Simulation summary

1. Ni3Al [Pmmn], (100) surface, 4.0 Å film: HSE12s electron work function 4.8 eV
2. Co1 P1 Ta4 (101) [P4/mcc, #124], 5.7-Å-thick slab: BEEF-vdW electron work function 4.3 eV
3. Hf3 In1 Zn2 (110) [P4/mmm, #123], 8.5-Å-thick slab: HSE06 electron work function 3.9 eV
4. Ni4 P2 Sr1 (001) [P42/mnm, #136], 8.7-Å-thick slab: HSE06 electron work function 3.6 eV
5. Mn1 Pd10 (001) [C2/m, #12], 5.9-Å-thick slab: r²SCAN (remark: doubtful) electron work function 4.8 eV
6. Al3 Cu1 Ir2 Ru2 (10-10) [R-3m, #166], 4.9-Å-thick slab: HSE06 electron work function 4.9 eV
7. Hf3TiBi2P2 [P3m1], (11-20) surface, 7.5 Å film: PBEsol electron work function 4.2 eV
8. Mg4SnSb [P4/mmm], (101) surface, 15.7 Å film: r²SCAN electron work function 2.8 eV
9. N3 Nb2 Ti1 (11-20) [P-6m2, #187], 5.8-Å-thick slab: HSE06 electron work function 4.0 eV
10. Al1 In1 Si2 Sr3 (010) [Imm2, #44], 7.2-Å-thick slab: HSE06 electron work function 3.2 eV
11. La4YSe5 [I4/m], (001) surface, 9.0 Å film: HSE12s electron work function 2.2 eV
12. Cu1 Ge2 O7 Sr2 (100) [P-421m, #113], 12.4-Å-thick slab: SOGGA (remark: doubtful: the run may have ended in a false, metastable or unconverged electronic or spin state) electron work function 4.3 eV